Simulation summary

Compound  System  Functional  Remark  Trap energy E_T − E_V for the 0/-1 transition, with respect to the Si0.5Ge0.5 valence band [eV]  Trap depth below the Si0.5Ge0.5 conduction band edge, 0/-1 transition [eV]  E_t − E_v (0/-1), a-SiO2 [eV]  Trap depth below the conduction band of amorphous SiO2, 0/-1 transition [eV]  Trap energy E_T − E_V for the -1/-2 transition, with respect to the Si0.5Ge0.5 valence band [eV]  Trap depth below the Si0.5Ge0.5 conduction band edge, -1/-2 transition [eV]
Si vacancy near the SiO2/relaxed Si0.5Ge0.5(001) interface  1.8 Å into the Si0.5Ge0.5 from interface 2, at a site bonded to 1 Ge + 1 O + 2 Si  HSE06  one site in one model; not converged with the cell's size; this method missed its lab check  0.24  0.68  4.50  2.97  0.69  0.23